Calculated properties

RuNiSi2 in P21, +2% uniaxial strain along [010] | PBEsol | V/N 12 Å^3/atom
NbTaK₂O₆ in P4/mmm, No. 123 | LDA | V/N 12 Å^3/atom